aqueous equilibrium [BaCl(H2O)7]⁺ + H2O ⇌ [BaCl(OH)(H2O)7] + H⁺
functional: LC-ωPBE-D3(BJ)/SMD//B3LYP-D4 with no outer waters and a literature proton hydration energy
remark: the same calculation in ωB97M-V/SMD missed its lab check; the method's mean absolute error on like measurements is 4.1 log units
−log₁₀ Ka (T = 25 °C): 19.3

the aqueous equilibrium [Ru(NH3)(H2O)5]²⁺ ⇌ [Ru(NH3)(OH)(H2O)4]⁺ + H⁺
functional: ωB97M-V/SMD//B3LYP-D4 with no outer waters and a literature proton hydration energy
remark: this method missed its lab check; the method's mean absolute error on like measurements is 4.1 log units
−log₁₀ Ka (T = 25 °C): 9.8
standard reaction Gibbs energy at 25 °C: 55.8 kJ mol⁻¹